Calculations on ZrTi3Ni12 [P63/mmc] with r²SCAN yield a mean atomic volume of 11.7 Å^3/atom. Calculations on AlOF [Pnma] with HSE yield a calculated bandgap energy of 6.05 eV.